Calculated properties

| crystal | space group | case | method | remark | highest zone-center phonon [cm⁻¹] |
|---|---|---|---|---|---|
| CrCo3S6 | R-3 | - | MACE-MPA-0 (machine-learned potential) | without LO-TO splitting | 327 |
| Ag3CuBr8 | R-3m | - | PET-MAD-S 1.6 (machine-learned potential) | without LO-TO splitting | 188 |
| AuCu2Ag | P4/mmm | - | HSE12s | without LO-TO splitting | 186 |
| dhcp Al | - | +2.25% (0001) biaxial strain, out-of-plane dimension fixed | PET-MAD-S 1.6 (machine-learned potential) | without LO-TO splitting | 322 |